Calculated properties

Task: estimate the DFT (PBEsol) result for Mg_{In} (3-fold site) in Ba₂AgIn₂ (C2/m) (1 in every 12 substituted).
Answer: electronic density of states near the Fermi level (within about 0.4 eV) 0.620 states/eV per atom

Task: estimate the hybrid DFT (HSE06) result for Ga_{Si} (next to 6 Pt and 3 Zr) in Zr₃Pt₄Si₄ (C2/m) (1 in every 12 substituted).
Answer: electronic density of states near the Fermi level (within about 0.4 eV) 0.248 states/eV per atom

Q: What does DFT-LDA give for Fe_{Ni}⁰ (site 4 of 4) in Fe₄CoNi₇ (P1̄) (periodic cell with 24 atoms)?
A: The electronic density of states near the Fermi level (within about 0.4 eV) is 1.047 states/eV per atom, the spin polarization near the Fermi level is -52.77 %, the net spin magnetization integrated over the cell is 35.13 Bohr magnetons and the largest single-site spin moment (m_max) is 2.605 Bohr magnetons.

Q: What does DFT (PBEsol) give for Sn_{In}⁰ in Ni₃InSnSe₂ (R3̄m) (periodic cell with 28 atoms)?
A: The electronic density of states near the Fermi level (within about 0.4 eV) is 0.545 states/eV per atom.